When Ti2SiN in P63/mmc is calculated with PET-MAD-S 1.6 (machine-learned potential), the formation energy from the elements is -1.33 eV per atom.
We ran MACE-MPA-0 (machine-learned potential) on KBa2AgBr6 in R3 and found that its formation energy from the elements is -1.86 eV per atom.
When tetragonal In7PSb6 in I-4m2 is calculated with HSE (remark: doubtful: it includes the strain energy of another functional's geometry), the formation energy from the elements is -0.22 eV per atom.
We ran PET-MAD-S 1.6 (machine-learned potential) on hexagonal lithium tin arsenide LiSnAs in P63mc and found that its formation energy from the elements is -0.19 eV per atom.
We ran LAK on orthorhombic tantalum tungsten molybdenum carbide TaWMo2C4 in Pmm2 and found that its formation energy from the elements is -0.16 eV per atom.
We ran r2SCAN+D3(BJ) on orthorhombic calcium bismuth oxide Ca4Bi6O13 in Amm2 (remark: doubtful: it includes the strain energy of another functional's geometry) and found that its formation energy from the elements is -2.06 eV per atom.
We ran DFT-LDA on Mg2ZnSi in Amm2 and found that its formation energy from the elements is -0.09 eV per atom.
We ran r²SCAN on PtB2 in Pmmn and found that its formation energy from the elements is 0.19 eV per atom.
We ran DFT-LDA on trigonal Y3GeS2 in P-3m1 (remark: doubtful: it includes the strain energy of another functional's geometry) and found that its formation energy from the elements is -1.82 eV per atom.
When trigonal sodium strontium gallium fluoride NaSrGaF6 in P312 is calculated with SCAN (remark: doubtful: it includes the strain energy of another functional's geometry), the formation energy from the elements is -3.36 eV per atom.
When monoclinic lead cadmium tin sulfide Pb2CdSn3S6 in C2/m is calculated with PET-MAD-S 1.6 (machine-learned potential), the formation energy from the elements is -0.56 eV per atom.
When tetragonal La-Y-Sn compound LaY2Sn in P4mm is calculated with r²SCAN, the formation energy from the elements is -0.44 eV per atom.
We ran HSE06+D3(BJ) on orthorhombic zinc bismuth chloride ZnBiCl in Cmcm and found that its formation energy from the elements is -0.52 eV per atom.
We ran PET-OMat-S (machine-learned potential) on MnIrCoGe in F-43m and found that its formation energy from the elements is -0.24 eV per atom.
When orthorhombic tantalum tungsten molybdenum arsenide TaWMo2As4 in Amm2 is calculated with WC (remark: doubtful: it includes the strain energy of another functional's geometry), the formation energy from the elements is -0.19 eV per atom.
When half-Heusler IrHfAs is calculated with r²SCAN, the formation energy from the elements is -1.04 eV per atom.
We ran GGA-PBEsol on tetragonal ordered InP0.4Sb0.6 in I-4m2 and found that its formation energy from the elements is -0.08 eV per atom.
When TaCr2Mn in F-43m is calculated with LAK (remark: doubtful: a missing or small moment may come from starting with too little spin, or none), the formation energy from the elements is 0.51 eV per atom.
When SiGe7 in I-42m is calculated with GGA-PBEsol, the formation energy from the elements is 0.00 eV per atom.
When cubic barium thallium vanadium oxide Ba2TlVO6 in Fm-3m is calculated with DFT-LDA (remark: doubtful: it includes the strain energy of another functional's geometry), the formation energy from the elements is -2.51 eV per atom.
When tetragonal rubidium sodium osmium oxide RbNaOsO4 in I-4 is calculated with MACE-MPA-0 (machine-learned potential), the formation energy from the elements is -1.50 eV per atom.
When monoclinic ordered MgVI1.5Br2.5 in Cm is calculated with HSE06+D3(BJ) (remark: not the ground state), the formation energy from the elements is -1.63 eV per atom.
We ran GGA-PBEsol on trigonal V2W4CN5 in P3m1 and found that its formation energy from the elements is -0.52 eV per atom.
When tetragonal silver indium bismuth sulfide AgIn2BiS2 in I-4m2 is calculated with SCAN (remark: doubtful: it includes the strain energy of another functional's geometry), the formation energy from the elements is -0.29 eV per atom.
We ran MACE-MPA-0 (machine-learned potential) on orthorhombic Mn-Pt compound MnPt5 in Cmmm and found that its formation energy from the elements is -0.26 eV per atom.
When Pt2CuAl5 in Pm is calculated with MACE-MPA-0 (machine-learned potential) (remark: doubtful: it relaxed to a cell whose proportions differ from the given one's by over 8%), the formation energy from the elements is -0.52 eV per atom.
We ran DFT-LDA on Tl2MoO2S2 in C2/c (remark: doubtful: it includes the strain energy of another functional's geometry) and found that its formation energy from the elements is -1.16 eV per atom.
When cubic indium zinc fluoride InZnF3 in Pm-3m is calculated with r²SCAN, the formation energy from the elements is -2.25 eV per atom.
We ran r²SCAN on monoclinic Mo2WS2Se4 in Cm (remark: doubtful: it includes the strain energy of another functional's geometry) and found that its formation energy from the elements is -0.79 eV per atom.
We ran rSCAN on trigonal Li2TeF6 in P-31m (remark: doubtful: it includes the strain energy of another functional's geometry) and found that its formation energy from the elements is -2.63 eV per atom.
We ran TM on rhombohedral Mg2NH in R-3m and found that its formation energy from the elements is -0.55 eV per atom.
We ran HSE on tetragonal MgAgSbO4 in I-4 and found that its formation energy from the elements is -1.38 eV per atom.